{"formula": "Mg adatom on Cu(100)", "xc": "RPBE", "remark": "the same calculation in r2SCAN+rVV10 missed its lab check on metal adatoms", "adsorption energy relative to the free atom (negative = bound) [eV]": -1.340}
{"formula": "single Ru adatom on Ta(110) covered by one pseudomorphic W layer", "xc": "PBEsol", "remark": "the same calculation in r2SCAN+rVV10 missed its lab check on metal adatoms; the added element's arrangement is assumed", "adsorption energy relative to the free atom (negative = bound) [eV]": -7.360}
{"formula": "single Ru adatom on the Ru_0.75Ir_0.25 surface alloy on Ru(0001) (alloyed in the top layer only)", "xc": "r2SCAN+rVV10", "remark": "this method missed its lab check on metal adatoms; the program warned about an electronic state; functionals disagree on its spin; the added element's arrangement is assumed", "adsorption energy relative to the free atom (negative = bound) [eV]": -5.126}
{"formula": "a single Cu adatom on W(110) with Al in a quarter of its top layer", "xc": "PBEsol", "remark": "the same calculation in r2SCAN+rVV10 missed its lab check on metal adatoms; the added element's arrangement is assumed", "adsorption energy relative to the free atom (negative = bound) [eV]": -3.870}
{"formula": "one Mo atom adsorbed on the Ir(111) slab with an applied equibiaxial tensile strain of 3%", "xc": "RPBE", "remark": "the same calculation in r2SCAN+rVV10 missed its lab check on metal adatoms", "adsorption energy relative to the free atom (negative = bound) [eV]": -5.115}
{"formula": "Pt adatom on Mo(110)", "xc": "r2SCAN+rVV10", "remark": "this method missed its lab check on metal adatoms", "adsorption energy relative to the free atom (negative = bound) [eV]": -6.681}